Computed values

* HfO2: polar orthorhombic HfO2 with 1 La and 2 O added, and 1 Hf removed, in charge state −1, structure 03c1c4: PBEsol energy from the start -0.31 eV
* Si: silicon with 1 As, 1 F and 2 H added, and 2 Si removed, structure 75de4d: PBEsol energy from the start -0.46 eV
* SiC: 4H-SiC with 3 C, 1 P and 1 H added, and 1 Si removed, in charge state +1, structure 8083a4: PBEsol energy from the start 0.78 eV
* configuration 667674 of the defect with charge +1 formed in α-quartz SiO2 by removing 1 Si and adding 1 C, 2 O and 1 H: r²SCAN energy from the start -1.70 eV
* GaAs: GaAs with 3 As removed, in charge state −1, structure 10a554: PBEsol energy from the start -0.30 eV
* GaN: the GaN(10−10) surface with 2 N and 4 H added, structure a7fa19: PBEsol energy from the start -7.07 eV
* BN: monolayer hexagonal BN with 1 C, 1 N and 1 H added, structure 777c06: PBEsol energy from the start -0.90 eV
* Ge: germanium with 2 O added and 1 Ge removed, in charge state −2, structure d24275: r²SCAN energy from the start 0.00 eV
* MoS2: monolayer MoS2 with 4 O added, structure 834bca: r²SCAN energy from the start -0.70 eV
* Cu: the Cu(111) surface with 3 O and 3 H added, structure 4bb6c1: PBEsol energy from the start -3.82 eV
* AlN: AlN with 1 C, 1 Sc and 3 H added, and 1 Al removed, structure ecbf4f: r²SCAN energy from the start -3.97 eV
* Ru: the Ru(0001) surface with 1 F and 2 H added, structure 67cc13: r²SCAN energy from the start -3.38 eV